Computed values

| Formula | Symmetry | Functional | Result |
|---|---|---|---|
| C<sub>12</sub>H<sub>8</sub>AgF<sub>3</sub>N<sub>2</sub>O<sub>4</sub>S | P-1 | r2SCAN+rVV10 | electrons per atom (filled shells, F 2p) 5.1; band centre from the valence band top (filled shells, F 2p) -6.74 eV |
| Sc2FeAl | P4/mmm | r2SCAN | electrons per atom (filled shells, Sc 3d) 1.9; band centre from the Fermi level (filled shells, Sc 3d) -1.53 eV; electrons per atom (filled shells, Fe 3d) 6.8; band centre from the Fermi level (filled shells, Fe 3d) -1.91 eV; electrons per atom (filled shells, Al 3p) 2.5; band centre from the Fermi level (filled shells, Al 3p) -2.22 eV |
| YCeSeS | R3m | r2SCAN | electrons per atom (filled shells, Ce 5d) 2.1; electrons per atom (filled shells, Ce 4f) 1.3; band centre from the Fermi level (filled shells, Ce 4f) -0.50 eV; electrons per atom (filled shells, Y 4d) 2.1; electrons per atom (filled shells, Se 4p) 4.6; band centre from the Fermi level (filled shells, Se 4p) -4.59 eV |
| TcMgCeN<sub>3</sub> | P2<sub>1</sub>/m | r2SCAN | electrons per atom (filled shells, Ce 5d) 1.7; band centre from the valence band top (filled shells, Ce 5d) -3.86 eV; electrons per atom (filled shells, Ce 4f) 1.0; band centre from the valence band top (filled shells, Ce 4f) -1.67 eV; electrons per atom (filled shells, Tc 4d) 5.4; band centre from the valence band top (filled shells, Tc 4d) -3.60 eV |
| Sn<sub>3</sub>Zn<sub>2</sub>Ca<sub>3</sub> | Cmcm | r2SCAN | electrons per atom (filled shells, Zn 3d) 10; band centre from the Fermi level (filled shells, Zn 3d) -7.83 eV; electrons per atom (filled shells, Sn 5s) 1.7; band centre from the Fermi level (filled shells, Sn 5s) -7.66 eV; electrons per atom (filled shells, Sn 5p) 4.0; band centre from the Fermi level (filled shells, Sn 5p) -2.51 eV |
| NiFeCr4S8 | F-43m | r2SCAN | electrons per atom (filled shells, Ni 3d) 8.6; band centre from the Fermi level (filled shells, Ni 3d) -1.87 eV; electrons per atom (filled shells, Fe 3d) 6.2; band centre from the Fermi level (filled shells, Fe 3d) -4.20 eV; electrons per atom (filled shells, Cr 3d) 4.7; band centre from the Fermi level (filled shells, Cr 3d) -2.59 eV |
| PaCeLi<sub>2</sub>Se<sub>4</sub> | P2/m | r2SCAN | electrons per atom (filled shells, Se 4p) 4.7; band centre from the Fermi level (filled shells, Se 4p) -3.78 eV |
| La2NiIr3Si4 | P-4m2 | r2SCAN | electrons per atom (filled shells, Ir 5d) 8.1; band centre from the Fermi level (filled shells, Ir 5d) -3.25 eV; electrons per atom (filled shells, Si 3p) 2.8; band centre from the Fermi level (filled shells, Si 3p) -3.84 eV |
| Na<sub>3</sub>NpO<sub>6</sub>H<sub>2</sub> | Fdd2 | r2SCAN | electrons per atom (filled shells, Np 6d) 1.8; band centre from the valence band top (filled shells, Np 6d) -3.03 eV; electrons per atom (filled shells, Np 5f) 3.6; band centre from the valence band top (filled shells, Np 5f) -1.69 eV; electrons per atom (filled shells, O 2p) 4.7; band centre from the valence band top (filled shells, O 2p) -1.88 eV |
| GaN<sub>5</sub>O<sub>14</sub> | I-4 | r2SCAN+rVV10 | electrons per atom (filled shells, Ga 4s) 0.6; band centre from the valence band top (filled shells, Ga 4s) -7.62 eV; electrons per atom (filled shells, Ga 4p) 0.9; band centre from the valence band top (filled shells, Ga 4p) -6.35 eV; electrons per atom (filled shells, N 2p) 1.9; band centre from the valence band top (filled shells, N 2p) -8.29 eV |
| C<sub>18</sub>H<sub>2</sub>BrClF<sub>10</sub> | P-1 | r2SCAN+rVV10 | electrons per atom (filled shells, Cl 3p) 5.0; band centre from the valence band top (filled shells, Cl 3p) -2.92 eV; electrons per atom (filled shells, F 2p) 5.2; band centre from the valence band top (filled shells, F 2p) -6.18 eV |
| Mg(VO)2(PO4)2 | C2 | r2SCAN+U | electrons per atom (filled shells, V 3d) 3.0; band centre from the valence band top (filled shells, V 3d) -3.73 eV; electrons per atom (filled shells, P 3p) 1.0; band centre from the valence band top (filled shells, P 3p) -6.70 eV; electrons per atom (filled shells, O 2p) 5.0; band centre from the valence band top (filled shells, O 2p) -4.39 eV |
| InIr<sub>5</sub>Ta<sub>4</sub> | Pmmm | r2SCAN | electrons per atom (filled shells, In 5p) 2.3; band centre from the Fermi level (filled shells, In 5p) -4.43 eV |
| Ag<sub>2</sub>O<sub>5</sub>Se | Pnnm | r2SCAN | electrons per atom (filled shells, Ag 4d) 9.4; band centre from the valence band top (filled shells, Ag 4d) -3.13 eV; electrons per atom (filled shells, Se 4p) 1.4; band centre from the valence band top (filled shells, Se 4p) -6.95 eV; electrons per atom (filled shells, O 2p) 4.9; band centre from the valence band top (filled shells, O 2p) -3.90 eV |
| YNaAs<sub>2</sub>O<sub>7</sub> | C2 | r2SCAN | electrons per atom (filled shells, O 2p) 5.0; band centre from the valence band top (filled shells, O 2p) -1.88 eV |
| Mo<sub>2</sub>TiSi<sub>6</sub> | C222 | r2SCAN | electrons per atom (filled shells, Ti 3d) 3.2; band centre from the Fermi level (filled shells, Ti 3d) -2.29 eV; electrons per atom (filled shells, Mo 4d) 5.7; band centre from the Fermi level (filled shells, Mo 4d) -3.22 eV; electrons per atom (filled shells, Si 3p) 2.7; band centre from the Fermi level (filled shells, Si 3p) -4.81 eV |
| Ti<sub>3</sub>Hf<sub>4</sub> | P6<sub>3</sub>/m | r2SCAN | electrons per atom (filled shells, Hf 5d) 3.1; band centre from the Fermi level (filled shells, Hf 5d) -1.77 eV; electrons per atom (filled shells, Ti 3d) 2.8; band centre from the Fermi level (filled shells, Ti 3d) -1.37 eV |
| AgAu14Al | P4/mmm | r2SCAN | electrons per atom (filled shells, Ag 4d) 9.9; band centre from the Fermi level (filled shells, Ag 4d) -4.66 eV; electrons per atom (filled shells, Au 5d) 9.8; band centre from the Fermi level (filled shells, Au 5d) -4.48 eV; electrons per atom (filled shells, Al 3p) 2.5; band centre from the Fermi level (filled shells, Al 3p) -4.53 eV |
| PtIrNi | P4/nmm | r2SCAN | electrons per atom (filled shells, Ni 3d) 8.7; band centre from the Fermi level (filled shells, Ni 3d) -2.08 eV; electrons per atom (filled shells, Ir 5d) 7.9; band centre from the Fermi level (filled shells, Ir 5d) -3.71 eV; electrons per atom (filled shells, Pt 5d) 9.0; band centre from the Fermi level (filled shells, Pt 5d) -3.44 eV |
| BaTh(PO4)2 | C2 | r2SCAN | electrons per atom (filled shells, Ba 5p) 6.0; band centre from the valence band top (filled shells, Ba 5p) -9.86 eV; electrons per atom (filled shells, Th 6d) 1.3; band centre from the valence band top (filled shells, Th 6d) -3.64 eV; electrons per atom (filled shells, Th 5f) 0.6; band centre from the valence band top (filled shells, Th 5f) -2.22 eV |
| BiSc<sub>6</sub>As<sub>2</sub>S<sub>3</sub> | C2/m | r2SCAN | electrons per atom (filled shells, As 4s) 1.6; band centre from the Fermi level (filled shells, As 4s) -11.54 eV; electrons per atom (filled shells, As 4p) 4.1; band centre from the Fermi level (filled shells, As 4p) -3.40 eV; electrons per atom (filled shells, S 3p) 4.8; band centre from the Fermi level (filled shells, S 3p) -5.38 eV |
| Bi6MnTe10 | R-3m | r2SCAN+rVV10 | electrons per atom (filled shells, Bi 6s) 2.0; band centre from the valence band top (filled shells, Bi 6s) -10.94 eV; electrons per atom (filled shells, Bi 6p) 2.6; electrons per atom (filled shells, Mn 3d) 5.3; band centre from the valence band top (filled shells, Mn 3d) -3.47 eV; electrons per atom (filled shells, Te 5s) 1.9 |
| MnCoRuZn | F-43m | r2SCAN | electrons per atom (filled shells, Mn 3d) 5.6; band centre from the Fermi level (filled shells, Mn 3d) -2.50 eV; electrons per atom (filled shells, Co 3d) 7.8; band centre from the Fermi level (filled shells, Co 3d) -2.05 eV; electrons per atom (filled shells, Ru 4d) 7.7; band centre from the Fermi level (filled shells, Ru 4d) -2.37 eV |
| Hf2ZrCo2Pd2As4 | Pm | r2SCAN | electrons per atom (filled shells, Hf 5d) 3.1; band centre from the Fermi level (filled shells, Hf 5d) -3.09 eV; electrons per atom (filled shells, Zr 4d) 3.1; band centre from the Fermi level (filled shells, Zr 4d) -2.89 eV; electrons per atom (filled shells, Co 3d) 7.9; band centre from the Fermi level (filled shells, Co 3d) -2.05 eV |
| BiZr<sub>4</sub>As<sub>2</sub>P | P-6m2 | r2SCAN | electrons per atom (filled shells, Zr 4d) 3.1; band centre from the Fermi level (filled shells, Zr 4d) -2.87 eV; electrons per atom (filled shells, Bi 6s) 1.6; band centre from the Fermi level (filled shells, Bi 6s) -11.36 eV; electrons per atom (filled shells, Bi 6p) 3.6; band centre from the Fermi level (filled shells, Bi 6p) -2.97 eV |
| TaAg<sub>2</sub>RbBr<sub>8</sub> | P-1 | r2SCAN+rVV10 | electrons per atom (filled shells, Rb 4p) 6.0; band centre from the valence band top (filled shells, Rb 4p) -10.42 eV; electrons per atom (filled shells, Ag 4d) 9.9; band centre from the valence band top (filled shells, Ag 4d) -2.64 eV; electrons per atom (filled shells, Ta 5d) 3.4; electrons per atom (filled shells, Br 4p) 5.4 |
| V2Pd8Cu | Immm | r2SCAN | electrons per atom (filled shells, V 3d) 3.7; band centre from the Fermi level (filled shells, V 3d) -2.39 eV; electrons per atom (filled shells, Pd 4d) 9.3; band centre from the Fermi level (filled shells, Pd 4d) -3.17 eV; electrons per atom (filled shells, Cu 3d) 9.8; band centre from the Fermi level (filled shells, Cu 3d) -2.30 eV |
| Sr2Rh | Pnma | r2SCAN | electrons per atom (filled shells, Rh 4d) 9.1; band centre from the Fermi level (filled shells, Rh 4d) -1.36 eV |
| HfBa<sub>6</sub>O<sub>8</sub> | Fm-3m | r2SCAN | electrons per atom (filled shells, Ba 5p) 5.9; band centre from the valence band top (filled shells, Ba 5p) -10.96 eV; electrons per atom (filled shells, Hf 5d) 1.8; band centre from the valence band top (filled shells, Hf 5d) -1.97 eV; electrons per atom (filled shells, O 2p) 5.3; band centre from the valence band top (filled shells, O 2p) -1.14 eV |
| CsH<sub>2</sub>PO<sub>3</sub> | P2<sub>1</sub>/c | r2SCAN | electrons per atom (filled shells, Cs 5p) 6.0; band centre from the valence band top (filled shells, Cs 5p) -5.50 eV; electrons per atom (filled shells, H 1s) 0.7; band centre from the valence band top (filled shells, H 1s) -4.32 eV; electrons per atom (filled shells, P 3p) 1.5; band centre from the valence band top (filled shells, P 3p) -4.76 eV |
| Ru<sub>2</sub>LaCaSi<sub>4</sub> | Pm | r2SCAN | electrons per atom (filled shells, La 5d) 2.3; band centre from the Fermi level (filled shells, La 5d) -2.62 eV; electrons per atom (filled shells, La 4f) 0.2; band centre from the Fermi level (filled shells, La 4f) -1.89 eV; electrons per atom (filled shells, Ru 4d) 7.6; band centre from the Fermi level (filled shells, Ru 4d) -2.65 eV |
| Zr2Ir6B | Fm-3m | r2SCAN | electrons per atom (filled shells, Zr 4d) 2.9; band centre from the Fermi level (filled shells, Zr 4d) -3.62 eV; electrons per atom (filled shells, Ir 5d) 7.9; band centre from the Fermi level (filled shells, Ir 5d) -3.61 eV; electrons per atom (filled shells, B 2p) 2.6; band centre from the Fermi level (filled shells, B 2p) -5.98 eV |